Relaxed structures from a DFT study of Re on Si's site at the 90° Shockley partial in Si (Fd-3m)

They can include metastable forms and reference structures, such as a clean host or a free molecule. Learned potentials proposed many of the starting structures, and made any amorphous part.

The defect in the dipole's cell (ReSi575, charge -1), relaxed in r2SCAN:
576
Lattice="18.8602 -18.9094 0.0129 21.0645 18.9094 -0.0214 0 0 15.3992" pbc="T T T"
Si 19.64 -16.154 0.033
Si 21.828 -15.353 0.028
Si 15.064 -13.011 0.029
Si 21.737 -12.996 0.019
Si 17.286 -12.212 0.027
Si 23.921 -12.166 0.014
Si 10.55 -9.891 0.028
Si 17.259 -9.845 0.019
Si 23.894 -9.826 0.007
Si 12.783 -9.065 0.007
Si 19.484 -9.057 0.015
Si 19.516 -6.695 0.012
Si 8.258 -5.895 0.017
Si 15.067 -5.9 0.009
Si 21.744 -5.906 0.007
Si 28.326 -5.95 0.007
Si 28.328 -3.617 0.017
Si 34.778 -3.589 0.027
Si 8.183 -3.519 0.006
Si 15.166 -3.532 0.006
Si 21.85 -3.547 0.003
Si 3.677 -2.766 0.03
Si 17.44 -2.754 0.004
Si 17.742 -0.403 0.012
Si 30.576 -0.313 0.021
Si 19.985 0.396 -0.004
Si 20.268 2.747 0.006
Si 7.342 2.789 0.007
Si 13.745 2.899 0.017
Si 22.523 3.532 0.008
Si 36.206 3.532 0.021
Si 15.953 3.616 0.007
Si 22.625 5.892 0.006
Si 16.012 5.954 0.008
Si 31.616 6.612 0.024
Si 18.226 6.716 0.003
Si 24.875 6.657 0.013
Si 24.897 9.026 0.008
Si 18.243 9.063 0.007
Si 13.841 9.845 0.012
Si 20.454 9.849 0.002
Si 27.135 9.804 0.022
Si 13.811 12.18 0.035
Si 20.416 12.205 0.005
Si 27.105 12.184 0.009
Si 15.999 12.978 0.005
Si 22.628 12.989 0.003
Si 22.532 15.348 0.006
Si 18.082 16.147 0.013
Si 30.485 -2.73 0.131
Si 3.347 -0.405 0.094
Si 36.564 -0.413 0.055
Si 34.279 0.326 0.141
Si 1.081 0.392 0.052
Si 7.63 0.425 0.079
Si 33.99 2.697 0.057
Si 29.43 3.264 0.144
Si 29.401 5.71 0.05
Si 13.348 0.616 0.264
Si 11.135 0.618 1.259
Si 11.717 -3.431 1.81
Si 10.58 2.871 1.762
Si 18.422 -12.995 1.948
Si 25.025 -12.96 1.926
Si 20.628 -12.204 1.942
Si 13.891 -9.879 1.938
Si 20.594 -9.849 1.936
Si 27.185 -9.815 1.904
Si 9.432 -9.06 1.95
Si 16.129 -9.069 1.945
Si 22.8 -9.051 1.935
Si 29.4 -9.084 1.922
Si 29.387 -6.765 1.926
Si 9.434 -6.652 1.936
Si 16.164 -6.691 1.944
Si 22.826 -6.705 1.93
Si 18.411 -5.908 1.938
Si 25.037 -5.926 1.92
Si 11.684 -5.832 1.875
Si 25.115 -3.586 1.919
Si 18.518 -3.543 1.939
Si 20.77 -2.753 1.927
Si 27.309 -2.804 1.94
Si 14.054 -2.702 1.91
Si 27.97 -0.53 1.945
Si 21.06 -0.402 1.911
Si 23.34 0.373 1.859
Si 37.691 0.397 1.939
Si 23.645 2.723 1.914
Si 4.077 2.757 1.943
Si 16.968 2.762 1.935
Si 25.951 3.449 1.909
Si 19.197 3.548 1.931
Si 6.228 3.607 1.911
Si 12.713 3.736 1.921
Si 26.007 5.83 1.919
Si 32.723 5.752 1.941
Si 19.298 5.904 1.928
Si 12.735 6.045 1.928
Si 21.526 6.692 1.927
Si 8.342 6.771 1.863
Si 14.945 6.76 1.932
Si 28.277 8.986 1.938
Si 14.943 9.092 1.939
Si 21.555 9.053 1.928
Si 23.783 9.834 1.928
Si 17.147 9.861 1.929
Si 17.105 12.205 1.931
Si 23.754 12.201 1.93
Si 19.302 12.994 1.929
Si 25.979 12.995 1.932
Si 19.202 15.344 1.929
Si 21.391 16.141 1.927
Si 21.068 18.5 1.938
Si 16.318 -16.15 1.959
Si 18.52 -15.351 1.957
Si 13.89 -12.275 1.953
Si 31.561 -5.957 1.968
Si 31.572 -3.611 2.008
Si 4.832 -3.545 1.958
Si 33.726 -2.77 1.958
Si 7.055 -2.713 1.963
Si 33.006 -0.515 2.022
Si 14.529 -0.372 2.009
Si 4.478 0.409 2.013
Si 16.746 0.405 1.958
Si 32.699 3.33 1.963
Si 28.276 6.573 1.956
Si 6.792 -0.344 2.115
Si 30.521 2.11 2.062
Re 30.444 -0.43 2.258
Si 11.233 -0.343 3.467
Si 26.606 0.301 3.695
Si 9.47 3.687 3.698
Si 26.098 -9.05 3.837
Si 26.109 -6.718 3.844
Si 12.789 -6.643 3.829
Si 28.366 -3.676 3.827
Si 21.849 -3.551 3.849
Si 24.075 -2.766 3.839
Si 10.657 -2.652 3.758
Si 30.46 -2.642 3.844
Si 24.358 -0.422 3.794
Si 34.348 0.353 3.771
Si 20.279 2.747 3.85
Si 34.011 2.707 3.848
Si 13.687 2.787 3.827
Si 22.535 3.529 3.834
Si 22.635 5.894 3.843
Si 9.452 6.013 3.764
Si 24.887 6.662 3.835
Si 11.644 6.783 3.849
Si 18.232 9.046 3.849
Si 24.914 9.04 3.844
Si 27.157 9.833 3.85
Si 27.148 12.231 3.849
Si 19.648 -16.148 3.882
Si 21.834 -15.344 3.879
Si 15.074 -13.012 3.871
Si 21.738 -12.991 3.868
Si 17.293 -12.213 3.871
Si 23.931 -12.189 3.86
Si 10.547 -9.897 3.868
Si 17.265 -9.849 3.865
Si 23.898 -9.843 3.856
Si 19.488 -9.06 3.861
Si 12.773 -9.046 3.852
Si 19.52 -6.7 3.857
Si 28.325 -5.99 3.85
Si 15.05 -5.874 3.866
Si 21.744 -5.906 3.853
Si 8.321 -5.815 3.868
Si 34.802 -3.587 3.872
Si 15.125 -3.495 3.871
Si 8.308 -3.398 3.86
Si 3.652 -2.772 3.873
Si 17.418 -2.742 3.865
Si 3.328 -0.411 3.881
Si 17.722 -0.39 3.918
Si 36.62 -0.406 3.852
Si 1.093 0.399 3.863
Si 13.431 0.428 3.902
Si 19.995 0.395 3.863
Si 27.034 2.632 3.855
Si 7.298 2.892 3.862
Si 29.404 3.244 3.872
Si 36.223 3.535 3.861
Si 15.902 3.563 3.854
Si 29.392 5.697 3.876
Si 15.99 5.918 3.854
Si 31.61 6.604 3.856
Si 18.208 6.695 3.85
Si 11.637 9.105 3.852
Si 20.444 9.838 3.852
Si 13.841 9.867 3.863
Si 13.814 12.204 3.874
Si 20.408 12.194 3.852
Si 16.009 12.982 3.861
Si 22.617 12.98 3.852
Si 22.515 15.338 3.851
Si 18.105 16.151 3.855
Si 7.704 0.601 4.13
Si 29.856 -0.323 4.594
Si 9.908 0.607 5.131
Si 27.663 -0.566 5.57
Si 10.448 2.853 5.63
Si 11.707 -3.44 5.743
Si 27.325 -2.869 5.744
Si 23.319 0.391 5.731
Si 25.899 3.495 5.745
Si 8.36 6.757 5.714
Si 16.312 -16.153 5.809
Si 18.517 -15.356 5.81
Si 18.419 -12.997 5.8
Si 25.027 -12.942 5.798
Si 13.942 -12.212 5.794
Si 20.627 -12.206 5.795
Si 13.915 -9.837 5.778
Si 20.591 -9.849 5.789
Si 27.199 -9.817 5.755
Si 9.429 -9.066 5.79
Si 16.149 -9.05 5.787
Si 22.799 -9.054 5.779
Si 29.404 -9.046 5.786
Si 9.431 -6.661 5.79
Si 16.179 -6.682 5.781
Si 22.822 -6.707 5.778
Si 29.399 -6.72 5.788
Si 18.422 -5.905 5.781
Si 25.033 -5.93 5.769
Si 31.569 -5.882 5.786
Si 11.677 -5.84 5.767
Si 4.816 -3.562 5.787
Si 25.11 -3.593 5.767
Si 18.529 -3.545 5.777
Si 31.547 -3.522 5.78
Si 20.779 -2.751 5.772
Si 33.72 -2.762 5.787
Si 7.025 -2.715 5.777
Si 14.015 -2.696 5.819
Si 21.074 -0.402 5.772
Si 33.466 -0.402 5.774
Si 4.317 0.403 5.833
Si 16.591 0.413 5.843
Si 37.732 0.4 5.764
Si 23.616 2.74 5.765
Si 4.082 2.77 5.792
Si 16.955 2.758 5.782
Si 19.193 3.541 5.771
Si 32.87 3.498 5.796
Si 6.238 3.63 5.806
Si 12.661 3.589 5.754
Si 12.704 5.936 5.758
Si 19.296 5.901 5.774
Si 25.985 5.862 5.765
Si 32.787 5.87 5.785
Si 28.253 6.6 5.766
Si 14.912 6.718 5.775
Si 21.528 6.683 5.769
Si 21.555 9.044 5.773
Si 28.268 9.002 5.77
Si 14.926 9.063 5.78
Si 17.14 9.829 5.775
Si 23.783 9.822 5.771
Si 17.111 12.171 5.77
Si 23.749 12.189 5.772
Si 19.302 12.987 5.778
Si 25.972 12.981 5.771
Si 19.212 15.344 5.778
Si 21.403 16.142 5.782
Si 21.124 18.509 5.782
Si 6.526 -0.378 5.889
Si 14.267 -0.333 5.947
Si 30.645 2.662 5.879
Si 31.286 0.375 6.259
Si 9.811 -0.375 7.317
Si 26.695 0.347 7.538
Si 10.405 -2.685 7.601
Si 24.405 -0.405 7.635
Si 9.466 3.678 7.59
Si 9.444 6.002 7.64
Si 19.65 -16.151 7.735
Si 21.835 -15.348 7.73
Si 15.075 -12.998 7.725
Si 21.743 -12.99 7.719
Si 17.296 -12.203 7.725
Si 23.927 -12.159 7.715
Si 10.548 -9.874 7.722
Si 17.263 -9.838 7.717
Si 23.902 -9.817 7.707
Si 12.784 -9.058 7.703
Si 19.488 -9.052 7.713
Si 26.108 -9.032 7.681
Si 12.812 -6.671 7.679
Si 19.518 -6.691 7.71
Si 26.129 -6.692 7.692
Si 8.257 -5.893 7.713
Si 15.068 -5.897 7.708
Si 21.745 -5.901 7.703
Si 28.34 -5.918 7.71
Si 28.391 -3.572 7.71
Si 34.802 -3.623 7.69
Si 8.182 -3.518 7.705
Si 15.166 -3.529 7.705
Si 21.85 -3.542 7.701
Si 3.68 -2.769 7.731
Si 17.44 -2.753 7.702
Si 24.084 -2.752 7.686
Si 17.746 -0.402 7.708
Si 36.732 -0.407 7.709
Si 19.989 0.398 7.684
Si 34.522 0.371 7.687
Si 20.266 2.748 7.7
Si 27.012 2.696 7.664
Si 34.021 2.706 7.735
Si 7.341 2.789 7.707
Si 13.748 2.899 7.715
Si 29.328 3.427 7.72
Si 22.52 3.535 7.692
Si 36.231 3.548 7.723
Si 15.955 3.619 7.704
Si 29.361 5.819 7.71
Si 22.623 5.894 7.698
Si 16.012 5.959 7.703
Si 31.61 6.634 7.704
Si 11.648 6.749 7.678
Si 18.228 6.715 7.701
Si 24.872 6.66 7.694
Si 24.895 9.029 7.7
Si 11.642 9.073 7.68
Si 18.244 9.062 7.703
Si 20.457 9.845 7.701
Si 27.134 9.804 7.698
Si 13.835 9.872 7.695
Si 13.803 12.217 7.702
Si 20.418 12.201 7.703
Si 27.103 12.185 7.698
Si 16.014 12.954 7.689
Si 22.631 12.985 7.703
Si 22.534 15.344 7.706
Si 18.103 16.137 7.702
Si 30.602 -2.82 7.813
Si 3.36 -0.406 7.8
Si 1.103 0.396 7.761
Si 7.625 0.424 7.781
Si 13.353 0.615 7.964
Si 31.155 -0.602 8.401
Si 11.138 0.617 8.957
Si 33.338 -0.601 9.448
Si 11.719 -3.426 9.509
Si 10.582 2.87 9.461
Si 18.426 -12.99 9.648
Si 25.025 -12.962 9.625
Si 13.898 -12.26 9.647
Si 20.632 -12.199 9.642
Si 13.892 -9.866 9.636
Si 20.598 -9.843 9.635
Si 27.185 -9.819 9.602
Si 16.132 -9.064 9.644
Si 29.402 -9.092 9.617
Si 9.431 -9.047 9.647
Si 22.805 -9.042 9.633
Si 29.395 -6.774 9.617
Si 16.165 -6.687 9.643
Si 22.83 -6.692 9.628
Si 9.434 -6.643 9.635
Si 18.411 -5.906 9.637
Si 25.044 -5.909 9.616
Si 11.685 -5.826 9.573
Si 25.131 -3.558 9.614
Si 18.515 -3.541 9.638
Si 33.75 -2.895 9.641
Si 20.766 -2.751 9.624
Si 27.347 -2.787 9.633
Si 14.056 -2.699 9.61
Si 21.037 -0.398 9.617
Si 27.548 -0.426 9.551
Si 23.302 0.392 9.57
Si 23.617 2.74 9.616
Si 4.077 2.755 9.646
Si 16.972 2.764 9.633
Si 32.733 3.38 9.643
Si 19.203 3.547 9.632
Si 25.909 3.491 9.612
Si 6.228 3.604 9.612
Si 12.716 3.735 9.62
Si 32.72 5.796 9.63
Si 19.301 5.904 9.629
Si 25.987 5.865 9.621
Si 12.736 6.044 9.625
Si 28.247 6.635 9.644
Si 21.531 6.689 9.628
Si 8.342 6.767 9.561
Si 14.944 6.769 9.625
Si 28.265 9.026 9.632
Si 14.938 9.106 9.628
Si 21.557 9.05 9.63
Si 23.786 9.83 9.63
Si 17.148 9.856 9.628
Si 17.107 12.198 9.63
Si 23.754 12.197 9.632
Si 19.304 12.988 9.629
Si 25.982 12.987 9.633
Si 19.204 15.338 9.629
Si 21.393 16.137 9.63
Si 16.33 -16.146 9.66
Si 18.53 -15.347 9.659
Si 31.589 -6.01 9.693
Si 31.578 -3.694 9.735
Si 4.832 -3.551 9.66
Si 7.054 -2.715 9.665
Si 14.536 -0.37 9.71
Si 4.473 0.406 9.726
Si 16.756 0.407 9.66
Si 37.724 0.404 9.652
Si 30.371 2.658 9.707
Si 21.09 18.499 9.651
Si 6.788 -0.346 9.82
Si 29.727 0.366 9.917
Si 11.236 -0.342 11.166
Si 34.288 0.344 11.447
Si 9.471 3.683 11.397
Si 26.085 -9.073 11.534
Si 26.084 -6.746 11.54
Si 12.792 -6.634 11.529
Si 28.298 -6.046 11.537
Si 28.316 -3.741 11.539
Si 21.843 -3.549 11.546
Si 24.068 -2.758 11.536
Si 10.658 -2.651 11.458
Si 24.293 -0.403 11.526
Si 36.582 -0.415 11.524
Si 26.512 0.368 11.485
Si 33.991 2.71 11.547
Si 13.688 2.788 11.527
Si 15.99 5.923 11.549
Si 9.452 6.009 11.463
Si 11.644 6.777 11.547
Si 11.637 9.097 11.549
Si 19.644 -16.153 11.587
Si 21.83 -15.349 11.581
Si 15.067 -13.012 11.569
Si 21.732 -12.998 11.569
Si 17.289 -12.216 11.57
Si 23.924 -12.198 11.56
Si 10.548 -9.875 11.569
Si 17.262 -9.851 11.564
Si 23.887 -9.855 11.554
Si 19.486 -9.061 11.56
Si 12.776 -9.034 11.553
Si 19.518 -6.701 11.556
Si 15.053 -5.87 11.567
Si 21.741 -5.905 11.552
Si 8.322 -5.816 11.572
Si 34.806 -3.608 11.595
Si 15.126 -3.492 11.571
Si 8.309 -3.398 11.562
Si 3.651 -2.777 11.577
Si 17.42 -2.739 11.566
Si 3.317 -0.415 11.597
Si 17.728 -0.388 11.626
Si 1.074 0.393 11.593
Si 13.434 0.429 11.601
Si 20.004 0.396 11.583
Si 20.28 2.748 11.558
Si 26.981 2.699 11.57
Si 7.299 2.889 11.562
Si 22.536 3.531 11.554
Si 29.304 3.464 11.633
Si 36.215 3.531 11.552
Si 15.904 3.567 11.552
Si 29.35 5.842 11.598
Si 22.636 5.896 11.553
Si 31.611 6.632 11.563
Si 18.209 6.696 11.552
Si 24.887 6.665 11.557
Si 18.231 9.048 11.553
Si 24.914 9.042 11.555
Si 13.847 9.843 11.575
Si 20.444 9.837 11.555
Si 27.158 9.832 11.568
Si 13.825 12.171 11.603
Si 20.405 12.195 11.558
Si 27.148 12.23 11.558
Si 16.013 12.962 11.569
Si 22.616 12.978 11.555
Si 22.512 15.337 11.557
Si 18.101 16.145 11.556
Si 30.455 -2.884 11.66
Si 7.706 0.598 11.832
Si 29.828 -0.646 12.035
Si 9.911 0.607 12.83
Si 27.704 -0.62 13.232
Si 10.449 2.853 13.331
Si 11.708 -3.439 13.444
Si 27.286 -2.906 13.444
Si 31.25 0.479 13.415
Si 8.357 6.749 13.413
Si 16.288 -16.162 13.512
Si 18.499 -15.366 13.508
Si 18.408 -13.006 13.5
Si 25.024 -12.947 13.498
Si 13.944 -12.207 13.494
Si 20.617 -12.214 13.494
Si 20.583 -9.858 13.488
Si 13.916 -9.833 13.478
Si 27.193 -9.827 13.455
Si 9.431 -9.066 13.501
Si 22.791 -9.064 13.479
Si 29.399 -9.062 13.484
Si 16.15 -9.049 13.487
Si 9.433 -6.661 13.494
Si 16.18 -6.682 13.481
Si 22.81 -6.717 13.477
Si 29.389 -6.741 13.487
Si 18.423 -5.904 13.481
Si 25.02 -5.946 13.466
Si 31.577 -5.949 13.537
Si 11.679 -5.839 13.469
Si 4.817 -3.563 13.49
Si 25.076 -3.61 13.464
Si 18.531 -3.545 13.478
Si 20.781 -2.751 13.476
Si 33.689 -2.785 13.498
Si 7.025 -2.716 13.478
Si 14.016 -2.695 13.52
Si 21.087 -0.403 13.5
Si 33.436 -0.425 13.487
Si 4.319 0.401 13.536
Si 16.589 0.414 13.546
Si 23.341 0.387 13.499
Si 37.618 0.38 13.498
Si 23.622 2.738 13.488
Si 4.081 2.767 13.492
Si 16.955 2.76 13.482
Si 30.615 2.763 13.52
Si 19.193 3.541 13.478
Si 25.906 3.489 13.509
Si 32.868 3.517 13.504
Si 6.237 3.627 13.505
Si 12.661 3.59 13.454
Si 12.704 5.936 13.46
Si 19.296 5.901 13.477
Si 25.989 5.859 13.492
Si 32.79 5.884 13.488
Si 28.254 6.607 13.542
Si 14.915 6.708 13.479
Si 21.527 6.684 13.477
Si 14.931 9.048 13.491
Si 21.554 9.045 13.477
Si 28.268 9.006 13.504
Si 17.138 9.832 13.482
Si 23.783 9.823 13.479
Si 17.105 12.177 13.49
Si 23.748 12.189 13.477
Si 19.295 12.993 13.483
Si 25.972 12.979 13.478
Si 19.201 15.352 13.489
Si 21.392 16.144 13.486
Si 21.052 18.503 13.496
Si 31.54 -3.608 13.59
Si 6.528 -0.38 13.591
Si 14.266 -0.332 13.648
Si 9.814 -0.376 15.016
Si 10.406 -2.686 15.301
Si 9.466 3.678 15.289
Si 9.442 6.001 15.341
Si 26.1 -9.043 15.38
Si 12.812 -6.677 15.381
Si 26.113 -6.707 15.391
Si 24.083 -2.761 15.395
Si 24.521 -0.432 15.363
Si 26.891 0.253 15.36
Si 27.088 2.625 15.38
Si 11.645 6.748 15.38
Si 11.639 9.072 15.385
